First-principles data

Q: What does r2SCAN+U give for cubic HfTiF6 (space group Fm-3m, cubic)?
A: The calculated Eg (direct) is 2.02 eV.

Q: What does DFT-r2SCAN give for a (121)-oriented surface of orthorhombic Na2BeO2 (sodium beryllate) (space group Ibam, orthorhombic)?
A: The surface energy σ is 0.75 J m⁻².